With DFT-LDA, we obtain for In₂PSb in Cm (-1.5% biaxial strain in the (001) plane) a longest P bond length in the first coordination shell of 2.756 Å and a strain component in the direction normal to (001) of 1.669 %.
Calculations on MgGeN2 in R3m with BLYP yield a frequency of the lowest Γ-point optical mode (negative values denote imaginary frequencies) of 155.0 cm-1.